DFT results

We ran r²SCAN+rVV10 on Te43Ge30Se17P10 glass (remark: a learned potential made the glass) and found that its harmonic heat capacity (500 K) is 0.263 J/(g K) and its harmonic heat capacity (600 K) is 0.264 J/(g K).

We ran r²SCAN+rVV10 on amorphous Si36Al35Ti22P7 oxide (remark: a learned potential made the glass) and found that its harmonic heat capacity (100 K) is 0.256 J/(g K), its harmonic heat capacity (150 K) is 0.410 J/(g K), its harmonic heat capacity (200 K) is 0.538 J/(g K), its harmonic heat capacity (250 K) is 0.644 J/(g K), its harmonic heat capacity (300 K) is 0.729 J/(g K) and its harmonic heat capacity (400 K) is 0.854 J/(g K).

We ran r²SCAN+rVV10 on Hf0.88Al0.12O0.78N0.78 glass (remark: a learned potential made the glass) and found that its harmonic heat capacity (500 K) is 0.307 J/(g K) and its harmonic heat capacity (600 K) is 0.318 J/(g K).

We ran r²SCAN+rVV10 on amorphous Hf76Mg19La5 oxide (remark: a learned potential made the glass) and found that its harmonic heat capacity (500 K) is 0.354 J/(g K) and its harmonic heat capacity (600 K) is 0.365 J/(g K).